Calculated properties

At the PET-OMat-S+D3(BJ) (machine-learned potential) level, KTlCdSiS4 [I222] (remark: without LO-TO splitting) shows a highest Γ-point phonon frequency of 482 cm^-1.
According to EAM (force field), WMo3 [P2/m] (remark: without LO-TO splitting) has a highest Γ-point phonon frequency of 279 cm^-1.
At the MACE-MPA-0 (machine-learned potential) level, CrPt5 [Cmmm] (remark: without LO-TO splitting) shows a highest Γ-point phonon frequency of 195 cm^-1.
At the PBEsol level, YAgCuCd [F-43m] (remark: without LO-TO splitting) shows a highest Γ-point phonon frequency of 177 cm^-1.
According to PBEsol, Lu<sub>2</sub>TaN<sub>3</sub>O [Immm] (remark: without LO-TO splitting) has a highest Γ-point phonon frequency of 811 cm^-1.
At the MACE-MPA-0 (machine-learned potential) level, CoCu<sub>3</sub>In<sub>4</sub> [P4/mmm] (remark: doubtful: it relaxed to a cell whose proportions differ from the given one's by over 8%; without LO-TO splitting) shows a highest Γ-point phonon frequency of 156 cm^-1.
At the PET-MAD-S 1.6 (machine-learned potential) level, Mg<sub>2</sub>AgCl<sub>5</sub> [Cmcm] (remark: without LO-TO splitting) shows a highest Γ-point phonon frequency of 334 cm^-1.
At the SevenNet-l3i5 (machine-learned potential) level, Pb3HfMn2O9 [P-3m1] (remark: without LO-TO splitting) shows a highest Γ-point phonon frequency of 766 cm^-1.